oxygen vacancy in amorphous InGaZnO4 (cooling rate 3 K/ps) (sample #5, 168 atoms) was studied in HSE06 + transition-state theory with r2SCAN prefactors (remark: a learned potential made the glass; not checked against measurements), where its log10 of the defect's diffusivity in cm²/s (at 100 °C, Fermi level at the conduction band minimum, with trapping at charge 0) equals -23.4, its log10 of the defect's diffusivity in cm²/s (at 200 °C, Fermi level at the conduction band minimum, with trapping at charge 0) equals -18.6, its log10 of the defect's diffusivity in cm²/s (at 300 °C, Fermi level at the conduction band minimum, with trapping at charge 0) equals -15.5 and its log10 of the defect's diffusivity in cm²/s (at 400 °C, Fermi level at the conduction band minimum, with trapping at charge 0) equals -13.4.